DFT results

Formula & Symmetry & Functional & Result \\
\hline
tetragonal pentamolybdenum trisilicide & No. 140 & r2SCAN meta-GGA & rms displacement along one axis at 0 K (Mo) 0.032 Å; rms displacement along one axis at 0 K (Si) 0.045 Å \\
tetragonal SrV$_4$O$_9$ & No. 85 & r2SCAN+U & rms displacement along one axis at 0 K (Sr) 0.041 Å; rms displacement along one axis at 0 K (V) 0.039 Å; rms displacement along one axis at 0 K (O) 0.060 Å \\
orthorhombic PrPtAl & No. 62 & r2SCAN meta-GGA & rms displacement along one axis at 0 K (Pr) 0.036 Å; rms displacement along one axis at 0 K (Pt) 0.034 Å; rms displacement along one axis at 0 K (Al) 0.054 Å \\
orthorhombic BaBi$_2$O$_6$ & No. 70 & r2SCAN meta-GGA & rms displacement along one axis at 0 K (Ba) 0.041 Å; rms displacement along one axis at 0 K (Bi) 0.030 Å; rms displacement along one axis at 0 K (O) 0.062 Å \\
orthorhombic ZnInON & No. 26 & r2SCAN meta-GGA & rms displacement along one axis at 0 K (Zn) 0.042 Å; rms displacement along one axis at 0 K (In) 0.036 Å; rms displacement along one axis at 0 K (O) 0.055 Å; rms displacement along one axis at 0 K (N) 0.054 Å \\
bixbyite In2O3 & Ia-3 & r2SCAN meta-GGA & rms displacement along one axis at 0 K (In) 0.032 Å; rms displacement along one axis at 0 K (O) 0.053 Å \\
triclinic ordered GeSe$_{0.75}$S$_{0.25}$ & No. 2 & r2SCAN+rVV10 & rms displacement along one axis at 0 K (Ge) 0.049 Å; rms displacement along one axis at 0 K (Se) 0.046 Å; rms displacement along one axis at 0 K (S) 0.056 Å \\
tetragonal ZrO$_2$ (zirconia) & No. 137 & r2SCAN meta-GGA & rms displacement along one axis at 0 K (Zr) 0.034 Å; rms displacement along one axis at 0 K (O) 0.055 Å \\